{"formula": "InB2N2Sb", "sg": "#8", "xc": "DFT (PBEsol)", "mean distance from the Sb site to its 2 nearest neighbours [Å]": 2.263}